{"formula": "a-InGaZnO4 cooled at a rate of 3 × 10¹² K/s", "case": "In atom (bonded to 5 O at 2.04 to 2.37 Å), defect-free, quenched sample 1", "xc": "DFT (r2SCAN)", "remark": "such values missed their lab check, which had only other elements; a learned potential made the glass", "¹¹⁵In NQCC (C_Q) [MHz]": -318, "electric field gradient asymmetry parameter": 0.71}